Calculated properties

At the HISS level, a Si dangling bond (backed by two Si and one Ge, a centre of the Pb family) near the interface of SiO₂ on pseudomorphic Si₀.₇₅Ge₀.₂₅(001) with the in-plane lattice constant of Si (0.9 angstroms inside the Si₀.₇₅Ge₀.₂₅ from interface 1) (remark: one site in one model; one charge is only metastable; the same calculation in HSE06 failed its lab check on Si and SiC) shows an energy of the +1/0 transition level relative to the valence-band edge of Si₀.₇₅Ge₀.₂₅ of -0.15 eV.